Simulation summary

## barium hexafluorohafnate (space group Fm-3m)
DFT-r2SCAN results
shortest Hf–F distance: 2.00 Å
shortest Ba–F distance: 2.60 Å

## Sr6Ag3N (space group P2_1/c)
DFT-r2SCAN results
shortest Sr–N distance: 2.60 Å
shortest Sr–Ag distance: 3.15 Å

## SnGe2F8 (space group C2/m)
r2SCAN+rVV10 results
shortest Ge–F distance: 1.84 Å
shortest Sn–F distance: 1.97 Å

## Ir2ZnAl (space group P4/mmm)
DFT-r2SCAN results
shortest Ir–Al distance: 2.58 Å
shortest Ir–Zn distance: 2.61 Å